{"formula": "SiIN(C(CH3)(NCH(CH3)2))(CH(CH3)2)* → iPr-amd* + SiI* on the Ni/Si-terminated NiSi(111) surface", "case": "iPr-amd: N,N'-diisopropylacetamidinate", "xc": "rev-vdW-DF2", "remark": "the saddle has no imaginary mode on a rigid slab; the saddle is mainly another motion than the bond's breaking", "stretched N-Si bond length in the TS geometry (bond breaking) [angstrom]": 1.99, "net adsorbate charge at the transition state from Bader analysis [e]": -0.55, "ΔE_ZPE‡ for the forward reaction [eV]": 0.03}
{"formula": "isolated neutral Na–Rb diatomic system", "case": "zero of energy at infinitely separated atoms, lowest electronic state obtained", "xc": "scalar-relativistic CCSD(T)", "remark": "not checked against measurements", "interatomic potential energy U(r) at r = 0.5 Å [eV]": 859.9, "interatomic potential energy U(r) at r = 0.6 Å [eV]": 503.4, "interatomic potential energy U(r) at r = 0.7 Å [eV]": 296.8, "interatomic potential energy U(r) at r = 0.8 Å [eV]": 181.9, "interatomic potential energy U(r) at r = 0.9 Å [eV]": 117.9, "interatomic potential energy U(r) at r = 1 Å [eV]": 80.35}
{"formula": "first transition state in the aqueous cleavage of the Si-O bond of Si(OH)3-OGa(OH)2(H2O) (a cluster model of a silicate of Ga) by water (helped by H3PO4)", "case": "3 further explicit waters, etchant at 1 mol/L, associative path; at this point: Si-O forms", "xc": "B3LYP-D4/C-PCM", "Si–O distance to the leaving group [angstrom]": 1.633, "imag. freq. (abs. value) [1/cm]": 135, "Si···O distance for the bond being formed [angstrom]": 2.315, "forming bond–leaving group bond angle [deg]": 85}
{"formula": "bare monoclinic HfO2(-111)", "case": "one impact of a neutral 25 eV H atom, incident along the normal, on a line that passes 0.80 Å from O 1.2 Å below the top and 1.59 Å from Hf 1.2 Å below the top, slab at 0 K, depths below the host's highest atom, negative above it", "xc": "r2SCAN molecular dynamics", "remark": "one trajectory, not a mean", "kinetic energy of the projectile at t = 5.7 fs [eV]": 22.50, "kinetic energy of the projectile at t = 6.7 fs [eV]": 23.97, "kinetic energy of the projectile at t = 13.3 fs [eV]": 23.59, "kinetic energy of the projectile at t = 16 fs [eV]": 15.75, "kinetic energy of the projectile at t = 19.3 fs [eV]": 23.07, "kinetic energy of the projectile at t = 25 fs [eV]": 21.81}
{"formula": "MoO2(NH)Cl2 bound to the (001) face of β-Mo2N terminated by both molybdenum and nitrogen", "xc": "optB88-vdW//rev-vdW-DF2", "remark": "the same calculation in rev-vdW-DF2 missed its lab check", "formation energy referenced to solid Mo and gas-phase HCl, NH3, H2O and H2 [eV]": -5.78}
{"formula": "the gas-phase dissociative electron attachment e⁻ + SnCl2(OiPr) → SnCl(OiPr) + Cl⁻", "xc": "B2GP-PLYP-D3(BJ)//ωB97X-D3(BJ)", "remark": "not checked against measurements", "Eth (thermochemical, 0 K) [eV]": -1.80}
{"formula": "gaseous GeH2", "case": "name: germylene", "xc": "r2SCAN-D4//ωB97X-D3(BJ)", "remark": "this method's mean absolute error is over its lab check's limit", "IE_v [eV]": 9.43}
{"formula": "C2H2 adsorbed on OH-terminated amorphous Al2O3 (7.2 OH nm⁻²)", "case": "molecular adsorption, coverage 0.90 nm⁻²", "xc": "RPBE-D3//r2SCAN+rVV10", "remark": "not checked against measurements; one small patch, and a learned potential made the glass; the surface is metastable, as it has a lower form; at best metastable, as a reacted form is lower in r2SCAN+rVV10", "ΔE_ads (negative means binding) [eV]": -0.41}